Compound  System  Functional  Remark  Average Born effective charge of Zr along the a axis [e]  Average Z*bb(Zr) [e]  Mean Born effective charge Z*cc of Zr [e]  Average Born effective charge of O along the a axis [e]  Average Z*bb(O) [e]  Mean Born effective charge Z*cc of O [e]
a (111) superlattice of perovskite SrZrO3 and BaZrO3  2 and 2 cation planes in turn, stress-free, space group P-1, pseudocubic axes a ≤ b ≤ c  PBEsol on r2SCAN+rVV10 geometries  not checked against measurements  6.03  6.01  6.01  -2.86  -2.88  -2.89